Simulation summary

hafnium dioxide (#29), Y_Hf–F_O center, charge +1, spin 1/2, on the O site with 3 Hf at a mean 2.10 Å, about C1 symmetry, nucleus: Hf with 7 O at 2.03 to 2.28 Å, 4.54 Å from the atom with the most spin by DD-PBE0 on HSE06 geometries (remark: the electron may be partly the host's own) -> net spin on the atom (in its Voronoi cell) 0.001 electrons
4H-silicon carbide, Sc_Si–C_Si center, 4H polytype, charge 0, spin 1/2, on the hexagonal site of Si and the quasi-cubic site of Si, about Cs symmetry, nucleus: C with 3 Si at 1.86 to 1.87 Å, with the most spin by r2SCAN on HSE06 geometries -> net spin on the atom (in its Voronoi cell) 0.684 electrons